According to RPBE, the (110) surface of inverse spinel magnesium gallate (Imma) has an adsorption energy of H by RPBE of -1.16 eV.
At the RPBE level, the (110) surface of Ag2HgGeSe4 (I-4) (remark: relaxed again to a volume 10% larger than its try's) shows an adsorption energy of H by RPBE of 0.51 eV.